First-principles data

clean (110) facet of rutile-structured TiO2, reaction Ti* + 2 B(CH3)3(g) → [2 B in Ti's place, with 2 CH3 adsorbed]* + Ti(CH3)4(g) at a top Ti atom (originally bonded to 5 O), 1.15 nm² surface cell by ωB97M-V//r2SCAN+rVV10 (remark: not checked against measurements; a state may be metastable; sensitive to the slab's thickness) => energy change of the conversion reaction 2.43 eV